Simulation summary

hexagonal Co1 P1 Zr1 in P6̄2m by SevenNet-l3i5 (machine-learned potential) -> lowest optical phonon at the zone centre (negative if imaginary) 82.97 cm⁻¹
trigonal In1 N2 Sc1 in P3m1, +2% [11̄00] uniaxial strain by PBEsol -> lowest optical phonon at the zone centre (negative if imaginary) 123.4 cm⁻¹, mean electronic relative permittivity 7.020